{"compound": "O4Sr2V", "system": "(001)-oriented film, about 13 Å thick, with lead in place of the outermost strontium", "method": "DFT-HSE06", "remark": "doubtful: this k-mesh is coarse for a metal", "work function [eV]": 3.73}
{"compound": "H6LiNaSi(110)", "space_group": "F-43m, #216", "system": "thickness t = 7.5 Å", "method": "HSE06@PBE", "electron affinity [eV]": 2.56}
{"compound": "CrMn2O4", "space_group": "C2/c, #15", "method": "DFT (LDA)", "largest spin moment on one atom [μB]": 4.534}
{"compound": "Li3AgCl4", "space_group": "Pm-3m", "method": "DFT-PBEsol", "volume [Å³/atom]": 18.0}
{"compound": "AlNi(001)", "space_group": "Pmmn, #59", "system": "thickness t = 10.2 Å", "method": "PW91", "density of states within about 0.2 eV of the Fermi level [states/eV per atom]": 0.583}
{"compound": "L12 Co3Nb(111)", "space_group": "Pm-3m, #221", "system": "thickness t = 10.3 Å", "method": "DFT-PBE", "density of states within about 0.2 eV of the Fermi level [states/eV per atom]": 1.404}
{"compound": "CPbSiTe", "space_group": "R3m, #160", "method": "r2SCAN+rVV10", "formation energy [eV/atom]": 0.58}
{"compound": "Al2PSb", "space_group": "P3m1", "system": "neutral Al vacancy (next to 1 P and 3 Sb), 36-atom cell, from the pure elements", "method": "PET-OMat-S (machine-learned potential)", "formation energy [eV]": 2.03}